| Compound | Space group | Method | Workfunction [eV] |
|---|---|---|---|
| (11-20) rhombohedral EuHg7Zn8Se8S8 surface | R3m | r2SCAN | 4.31 |